Calculated properties

## beta-potassium tetrahydroborate
PBEsol+D3(BJ) results
remark: doubtful: it includes the strain energy of another functional's geometry
E_form: -0.46 eV/atom
experiment: KBH4 (Fm-3m): formation enthalpy -227.4 kJ/mol (298 K)

## In3Ga2PAs4 [Cm]
LDA results
remark: doubtful: it includes the strain energy of another functional's geometry
E_form: -0.26 eV/atom

## HfV3N4 [Pm-3m]
r2SCAN results
E_form: -1.27 eV/atom

## Hg2Zn3Se2STe2 [Cm]
PBEsol results
E_form: -0.39 eV/atom

## GeSiC [I41md]
HSE06 results
remark: doubtful: it includes the strain energy of another functional's geometry
E_form: 0.43 eV/atom

## Cs2AgCoCl6 [P-3m1]
r2SCAN results
E_form: -1.41 eV/atom

## LiCuAlGaSe4 [I-4]
SCAN+rVV10 results
E_form: -0.85 eV/atom

## CdZn4SeS3Te [C2]
PBEsol results
E_form: -0.63 eV/atom

## CdMg2Zn2O5 [C2]
PBEsol results
E_form: -1.87 eV/atom

## Heusler HfPd2Sn [Fm-3m]
OFR2 results
remark: doubtful: it includes the strain energy of another functional's geometry
E_form: -0.69 eV/atom

## BaSrSi [F-43m]
r2SCAN results
E_form: -0.42 eV/atom

## BaNiRuGe2 [I-4m2]
HSE06 results
remark: doubtful: it includes the strain energy of another functional's geometry
E_form: -0.53 eV/atom

## Zr3TeSe2 [R32]
optPBE-vdW results
E_form: -1.16 eV/atom

## SrB2PtO6 [R-3]
PBEsol results
E_form: -2.10 eV/atom

## Ta6Mo5Co [Immm]
optPBE-vdW results
remark: doubtful: it includes the strain energy of another functional's geometry
E_form: -0.18 eV/atom

## RuCo2Cu [R3m]
PBEsol results
E_form: 0.19 eV/atom